{"formula": "Zr₅TiZn₆(010) surface", "sg": "Cmmm, #65", "case": "6.9 Å slab", "xc": "hybrid DFT (HSE06)", "work function [eV]": 4.0}
{"formula": "Ag₂WSe₄", "sg": "I4̄2m, #121", "case": "free-standing 2D crystal, layer count 2", "xc": "HISS", "calculated smallest direct gap [eV]": 2.275, "hole mass (harmonic mean over directions) [m_e]": 0.506}
{"formula": "Hf3Pd2NiGaAl2", "sg": "Amm2", "case": "(010) surface, 18.2 Å film", "xc": "DFT-PBEsol", "surface energy [J/m²]": 2.2}
{"formula": "Mg₂YAg", "sg": "Cmcm, #63", "case": "neutral Mg monovacancy (V_Mg), periodic cell with 32 atoms", "xc": "DFT (r2SCAN)", "density of states within about 0.4 eV of the Fermi level [states/eV per atom]": 0.610}
{"formula": "TaMoW₂B₂", "sg": "Cmmm, #65", "xc": "DFT (r2SCAN)", "mean distance from Mo to its 15 nearest neighbours [Å]": 2.801}
{"formula": "Tl₂InTiCl₆", "sg": "R3̄, #148", "case": "Cl-site I (I_Cl), site fraction 1/18", "xc": "DFT (r2SCAN)", "lattice constant a [Å]": 7.938, "lattice constant c [Å]": 16.70, "mean distance from the doped site to its nearest neighbour [Å]": 2.940, "change in volume per atom [%]": 3.087}
{"formula": "La₂Ir₃NiP₄", "sg": "P4̄m2, #115", "xc": "r2SCAN-L", "density of states within about 0.4 eV of the Fermi level [states/eV per atom]": 0.559}
{"formula": "δ′-NbN", "sg": "P63/mmc", "case": "La substituting for Nb, 1 in 18", "xc": "HSEsol", "density of states within about 0.4 eV of the Fermi level [states/eV per atom]": 0.210}
{"formula": "La2NiZnO6", "sg": "C2/m", "xc": "hybrid DFT (HSE06)", "calculated widest gap near the Fermi level [eV]": 2.059, "calculated gap between filled and empty levels [eV]": 2.059}
{"formula": "ordered Cd₀.₅Hg₀.₅VO₃", "sg": "P1, #1", "xc": "rev-vdW-DF2", "formation energy [eV per atom]": -2.0}
{"formula": "Fe₄PdNi₅(110) surface", "sg": "Pmmm, #47", "case": "4.1 Å slab", "xc": "DFT (r2SCAN)", "calculated band gap [eV]": 0.0}
{"formula": "Ti₄Nb₄Zn", "sg": "I4/mmm, #139", "case": "neutral Nb-on-Ti antisite defect (Nb_Ti), periodic cell with 27 atoms", "xc": "DFT-PBEsol", "density of states within about 0.4 eV of the Fermi level [states/eV per atom]": 1.182}
{"formula": "CdHgSe2", "sg": "I-42d", "case": "neutral Cd interstitial, 32-atom cell, from the pure elements", "xc": "DFT (r2SCAN)", "formation energy [eV]": 1.0}
{"formula": "B₄PAsSb₂(112̄0) surface", "sg": "R3m, #160", "case": "8.7 Å slab", "xc": "vdW-DF2", "remark": "doubtful: it includes the strain energy of another functional's geometry", "surface energy [J/m²]": 0.9}
{"formula": "SrReF6", "sg": "Fm-3m", "xc": "HISS", "net magnetic moment [μB per atom]": 0.4}
{"formula": "B2 IrAl", "sg": "Pm-3m", "case": "W substituting for Ir, 1 in 16", "xc": "DFT (r2SCAN)", "remark": "doubtful: a missing or small moment may come from starting with too little spin, or none", "density of states within about 0.4 eV of the Fermi level [states/eV per atom]": 0.238}